First-principles data

r2SCAN+rVV10 predicts that a shorted capacitor of polar (Pca21) Hf0.5Zr0.5O2 (111) between Ir(111) electrodes (6 cation planes thick, ordered alloy, fcc Ir strained to fit the film, abrupt single-domain model, polarization counted from cubic fluorite, with 1/2 F added for each outermost cation at its top interface, polarized toward the top interface, at the interface that the polarization points toward) (remark: not checked against measurements; the film reconstructed here) has a maximum height of the film's O atoms above its outermost cation plane of 1.05 Å. r2SCAN+rVV10 gives a Pca2_1 Hf₀.₅Zr₀.₅O₂(001) ferroelectric capacitor with RuAl(110) top and bottom electrodes in short circuit (8 cation planes thick, ordered alloy, CsCl-type RuAl strained to fit the film, abrupt single-domain model, polarization counted from cubic fluorite, with 1/2 O removed and 1/2 F added for each outermost cation at its top interface, polarized away from the top interface, at the interface that the polarization points away from) (remark: not checked against measurements) a maximum height of the film's O atoms above its outermost cation plane of 1.36 Å.